Computed values

## Cd₆SSe₄Te (Cm, No. 8)
r²SCAN results
crystal density: 5.446 g/cc
mean nearest-neighbour distance: 2.631 angstrom
a-axis length: 22.61 angstrom
length of lattice vector b: 4.359 angstrom
lattice parameter c: 7.544 angstrom
conventional unit-cell parameter β: 109.4 °

## In2Ga3AsBi4 (R3m)
MACE-MPA-0 (machine-learned potential) results
GH: 13.16 GPa
Hill-averaged Young's modulus: 35.52 GPa
C11: 59.29 GPa
C12: 30.97 GPa
C13: 27.09 GPa
C33: 65.97 GPa

## Bi₂CdSr₂ (Cmc2₁, No. 36)
GGA-PBEsol results
bulk modulus B: 29 GPa

## V₃W₅ (Im3̄m, No. 229), (110)-plane biaxial strain: +0.75%
GGA-PBEsol results
frequency of the lowest Γ-point optical mode (negative values denote imaginary frequencies): 147.9 cm^-1

## Br₄CsGeRb (I4mm, No. 107), (110)-plane biaxial strain: -1%
DFT-LDA results
calculated minimum direct band gap: 1.146 eV

## Ga₂Zr (P6/mmm, No. 191), +1.5% shear deformation between [0001] and [112̄0]
HSE results
calculated band gap: 0.00 eV

## AgRbTe (P6₃/mmc, No. 194)
DFT-LDA results
calculated band gap: 0.23 eV

## Cl₂Na₄O (I4/mmm, No. 139)
N12 results
me*: 0.41 m0